First-principles data

Y4PtBi [P21/m]
functional: r2SCAN
D(E_F): 0.44 per eV per atom

MgCdSe2 [Cm]
functional: r²SCAN+rVV10 and r²SCAN
polaron-renormalized hole effective mass: 1.6 m0

Sb2S3 [C2/m], Mn on Sb's site, site 4i at 0.13 0 0.49
functional: r²SCAN+rVV10 with HSE06 band edges
remark: further charges may be stable
ε(1+/0) − E_v: 0.23 eV

monoclinic Cu₃GeO₂(PO₄)₂ [P2₁/m, No. 11], at 300 K
functional: r2SCAN
lattice thermal conductivity κ_L of an individual 100 nm crystallite along the a axis: 2.4 W/mK
phonon thermal conductivity in the b direction inside one 100 nm grain: 2.4 W/mK
lattice thermal conductivity κ_L of an individual 100 nm crystallite along the c axis: 1.8 W/mK

Cd2Ru(CN)6 [P-31m], at 300 K
functional: r2SCAN
κ_lat (a axis): 2.5 W/mK
lattice thermal conductivity along the b axis: 2.5 W/mK
κ_ph ∥ c: 2.9 W/mK

trigonal MnScIrO₆ [P-31c, No. 163], Mössbauer hyperfine parameters of 193Ir
functional: r2SCAN
chemical isomer shift of Ir relative to iridium metal: 0.01 mm/s
Ir Mössbauer ΔE_Q: 1.82 mm/s
Ir-site V_zz: 11.8 ×10²¹ V/m²
EFG asymmetry (Ir): 0.00

TiIrP [Pnma]
functional: r2SCAN
Ir-site V_zz: 3.98 ×10²¹ V/m²
EFG asymmetry (Ir): 0.92

cubic Sc₆Sn₂N [Fm-3m, No. 225]
functional: r2SCAN
A_U: 1.5

tetragonal Mg₃Ir₄Si [I4/mmm, No. 139], Mössbauer hyperfine parameters of 193Ir
functional: r2SCAN
Ir Mössbauer ΔE_Q: -0.56 mm/s
Ir-site V_zz: -3.57 ×10²¹ V/m²
EFG asymmetry (Ir): 0.41

rhombohedral BSeF [R3m, No. 160], at 600 K
functional: r²SCAN+rVV10
κ_lat (a axis): 9.3 W/mK
lattice thermal conductivity along the b axis: 9.3 W/mK

P-3m1 Sc₂C(0001)/R3m GeTe(11-20) Schottky contact
functional: r²SCAN+rVV10 with HSE06 band edges
remark: this method failed a lab check: a barrier's change between two metals on one substrate
electron Schottky barrier: 0.07 eV
hole Schottky barrier: 0.54 eV

BeTe(110) with a Mg₅Ga₂ overlayer
functional: r²SCAN with HSE06 band edges
remark: this method failed its lab check
hole Schottky barrier: 1.13 eV

monoclinic KV(SO₄)₂ [C2/m, No. 12], at 300 K
functional: r²SCAN+U
median mean free path of heat carriers: 3.2 nm
median phonon lifetime (heat-carrying modes): 1.3 ps

monoclinic CrAsF [C2/m, No. 12]
functional: r²SCAN+rVV10
largest local spin moment inside an integration sphere: 2.91 μB
relative energy of the lowest-lying non-altermagnetic spin structure (lowest altermagnet taken as zero): -72 meV per magnetic atom

tetragonal SrRhAuGa₂ [P4/nmm, No. 129]
functional: r2SCAN
Au-site V_zz: -5.74 ×10²¹ V/m²
EFG asymmetry (Au): 0.00
modulus of the gold nuclear quadrupole coupling e²Qq/h: 76.0 MHz
max. NQR freq. (Au): 38.0 MHz

rhombohedral Sc₂ZrCo₉ [R-3m, No. 166]
functional: r²SCAN + SOC
Sc orbital moment for magnetization along the c axis: -0.021 μB
Zr orbital moment for magnetization along the c axis: -0.028 μB
orbital moment per Sc atom (M ∥ a): -0.015 μB

triclinic SrFeF₆ [P-1, No. 2]
functional: r²SCAN + SOC
MAE density: 0.83 MJ/m³
magneto-crystalline anisotropy energy E_MCA: 0.52 meV per magnetic atom
magnetocrystalline anisotropy field μ₀H_A: 4.5 T
magnetic hardness parameter √(K/(μ₀M_s²)): 2.21
upper bound on (BH)_max: 43 kJ/m³

monoclinic KVP₂S₇ [C2, No. 5]
functional: r²SCAN + SOC
orbital moment per V atom for M ∥ [0.63 0 1]: -0.030 μB

Nb3WMn8 [P3m1]
functional: r2SCAN
E_hull: 31 meV atom⁻¹

tetragonal Ti₃PdAu [I4mm, No. 107]
functional: r2SCAN
Au-site V_zz: -24.1 ×10²¹ V/m²
EFG asymmetry (Au): 0.00

orthorhombic Sr₅Ga₂N₄ [Cmce, No. 64]
functional: r2SCAN
mean atomic volume: 21.1 Å^3/atom

monoclinic HfPd₆Au₂ [C2/m, No. 12], Mössbauer hyperfine parameters of 197Au
functional: r2SCAN
Au Mössbauer ΔE_Q: -1.14 mm/s
Au-site V_zz: -10.7 ×10²¹ V/m²
EFG asymmetry (Au): 0.04

tetragonal LaMnFeP₂ [I-4m2, No. 119]
functional: r²SCAN + SOC
m_orb(Mn) for M ∥ [1 −1 0]: 0.012 μB
m_orb(Fe) for M ∥ [1 −1 0]: 0.063 μB
Mn orbital moment for magnetization along the c axis: 0.020 μB
Fe orbital moment for magnetization along the c axis: 0.060 μB

amorphous Al2O3 on InSb
functional: r2SCAN
remark: a learned potential made the glass; this method failed its lab check
density of the insulating layer: 3.015 g/cc
ε_∞ of the gate dielectric: 2.713